trigonal W4VCN4 (No. 156), substitutional P impurity at the N site (site 4 of 4), substituted fraction x = 1/16; r2SCAN+SOC; DOS near E_F (about ±0.4 eV) 0.358 states/eV per atom
orthorhombic Ru6NbTi5 (No. 71); HISS; DOS near E_F (about ±0.4 eV) 0.196 states/eV per atom
tetragonal In6Ni (No. 123), substitutional Cd impurity at the In site (site 3 of 3), substituted fraction x = 1/24; r2SCAN; DOS near E_F (about ±0.4 eV) 0.478 states/eV per atom
tetragonal MoNb2Si2 (No. 127), substitutional Cr impurity at the Mo site, substituted fraction x = 1/6; PBEsol; DOS near E_F (about ±0.4 eV) 0.646 states/eV per atom; DOS spin polarization near E_F 1.53 %; largest local spin magnetic moment μ_spin 1.401 Bohr magnetons